Computed values

With VASP (PBE), we obtain for the Cu overlayer formed on Rh(100) at T = 410 K and F = 0.05 ML s⁻¹ a terrace barrier of 0.561 eV, a descent barrier of 0.402 eV, a log10 of the islands per cm² of 11.93, a seed left bare at 1 ML of 8.27 % and an atoms swapped into the seed of 0.0 %.
Calculations on SnInPt2La2Ge2 [#71] with r²SCAN yield a formation energy of -0.97 eV per atom.
Calculations on the (211) surface of LaPd3Se4 [Pm-3n] with r2SCAN+rVV10 yield a work function of 4.91 eV.
Calculations on framework Sn in CHA-type SiO₂ (3 Ge) with our DFT code (rVV10) yield a binding of H2O of 79.4 kJ/mol, a density of 1.92 g/cm³ and a largest sphere that passes of 3.6 Å.
Calculations on ScAlCO [R-3m] with HSE yield a computed band gap of 1.18 eV.
With r²SCAN, we obtain for Al2Tc2GeSi [#7] a volume of 13.7 Å³ per atom.
Calculations on Pb2Pd2Ge [#36] with r2SCAN+rVV10 yield a lowest optical vibration at Γ of 35 cm⁻¹ and a highest vibration at Γ, without the longitudinal shift of 219 cm⁻¹.
With our DFT code (r2SCAN), we obtain for SnS, doped with 10^18.4 cm⁻³ Na, grown at 370 °C with anion share 1 (remark: in holes, at the solubility limit) a log10 of the doping limit per cm³ of 20.25.
Calculations on Sc2CCl2 [#166] with HSE yield a computed band gap of 1.66 eV.
With r²SCAN, we obtain for UAs2 (uranium diarsenide) [#129] a density of 9.80 g/cm³, an energy above competing phases of -50 meV/atom, a cohesive energy of 4.62 eV/atom and a states at Fermi level of 0.46 per eV per atom.
With r²SCAN, we obtain for B in Si(001) at −1% strain under As at Δμ = −0.75 eV a clearing potential of -0.975 eV, a mean surface stress of 1.85 N/m, a distance to a phase boundary of 0.22 eV and a segregation energy of -0.165 eV.
With VASP (RPBE), we obtain for the Os3Ir layer on the (0001) face of osmium held at 400 °C and 100 Pa (remark: counted from water less hydrogen) an energy of adsorbed O of 0.03 eV.
With GGA-PBE, we obtain for a (110) slab of C15 BiAu2 a surface energy of 0.64 J/m².
With r²SCAN, we obtain for TlAg6Po4 [#139] a density of 9.11 g/cm³, an energy above competing phases of 58 meV/atom, a cohesive energy of 2.55 eV/atom and a states at Fermi level of 0.29 per eV per atom.
Calculations on 10^20.4 cm⁻³ Mg-doped CuGaO2 from growth at 1100 °C, Cu share 1 and anion share 0.75 with our DFT code (r2SCAN) (remark: a lower limit) yield a log10 of the solubility per cm³ of 21.50.
With r²SCAN, we obtain for the (11-20) surface of LiPbF3 [R3m] a surface energy of 0.45 J/m².
Calculations on a (111) slab of Sn3Ba [#221] with GGA-PBE yield a surface energy of 0.23 J/m².
With our DFT code (r2SCAN), we obtain for WSe2 grown at 650 °C with anion share 0.7, incorporating 30% WS2 and 10^19.2 niobium atoms per cm³ a log10 of the holes per cm³ of 18.76 and a supersaturation of -0.636 eV.
Calculations on tantalum-doped WS2 with a dopant concentration of 10^20.4 cm⁻³, annealed at 425 °C after growth at 600 °C, an anion share of 0.3 and a hydrogen partial pressure of 10^−3.5 bar with VASP (PBEsol with hybrid band edges) (remark: hydrogen from H2 or its compound with the anion, whichever gives it the lower chemical potential) yield a log10 of the holes per cm³ of 19.49 and a supersaturation of -0.0256 eV.
With r²SCAN, we obtain for Be2ZnO3 [#36] a density of 4.44 g/cm³, an energy above competing phases of 21 meV/atom and a cohesive energy of 5.44 eV/atom.
Calculations on ThSi2 (thorium disilicide) [#191] with GGA-PBE yield a formation energy of -0.62 eV per atom. When ThSi2 (P6/mmm) is measured, the formation enthalpy is -174.1 kJ/mol (hexagonal, 298 K).
Calculations on lithium-doped ZnO with a dopant concentration of 10^15 cm⁻³, annealed at 950 °C after growth at 950 °C, an anion share of 1 and a hydrogen partial pressure of 10^0 bar with VASP (PBEsol with hybrid band edges) (remark: hydrogen from H2 or its compound with the anion, whichever gives it the lower chemical potential) yield a Fermi level at 300 K of 1.42 eV, a log10 of the solubility per cm³ of 20.49 and a supersaturation of -1.46 eV.
Calculations on CuScO2 grown in a hydrogen ambient (10^−0.5 bar, 250 °C, anion share 1, Cu share 0.5) with Mg at a doping level of 10^19.5 cm⁻³ and given a post-growth anneal at 250 °C with HSE06 defect energies in mass-action equilibrium (remark: hydrogen from H2 or its compound with the anion, whichever gives it the lower chemical potential) yield a log10 of the holes per cm³ of 18.50 and a supersaturation of 0.569 eV.
With our DFT code (rVV10), we obtain for ZIF(Mg) with H at ligand site 2 and F at sites 4 and 5 a static permittivity of 3.22, a density of 0.847 g/cm³ and a largest sphere that fits of 12.5 Å.
With r2SCAN+rVV10, we obtain for a (111) slab of B1 lead telluride a surface energy of 0.47 J/m².
Calculations on half-Heusler FeVSb with r²SCAN yield a formation energy of -0.12 eV per atom.
With GGA-PBE, we obtain for Ru2SrAs2 [#139] a formation energy of -0.66 eV per atom.
With r²SCAN, we obtain for ZnMg2F6 [#136] a formation energy of -3.42 eV per atom.
Calculations on RbBF4 (rubidium tetrafluoroborate) [#137] with r2SCAN+U, at the ground state's structure yield an estimated depth of Eu²⁺'s 5d level below the conduction band of 1.48 eV.
Calculations on ZrO2: monoclinic ZrO2 with 1 H added, in charge state +1, structure 64a1bb with r²SCAN yield an energy from the start of -0.61 eV.
With r²SCAN, we obtain for LiSi5BO12 [#1] a formation energy of -2.86 eV per atom.
With r²SCAN, we obtain for Ta2N3F [C2/m] a mean surface energy of the equilibrium shape of 0.64 J/m², a share of the equilibrium shape on its main form of face of 56 %, a flatness of the equilibrium shape of 2.16, an elongation of the equilibrium shape of 1.37, a sphericity of the equilibrium shape of 0.75 and a formation energy of a 5 nm particle of -1.598 eV per atom.